| formula | symmetry | system | theory | remark | highest-frequency Γ mode without LO–TO splitting [cm-1] | observed |
|---|---|---|---|---|---|---|
| diamond-cubic elemental silicon | Fd-3m | pressure: 1.5 GPa | PBEsol | without LO-TO splitting | 516 | Si (Fd-3m) at ambient pressure: highest zone-centre phonon = 523 cm⁻¹ (298 K, Raman scattering) |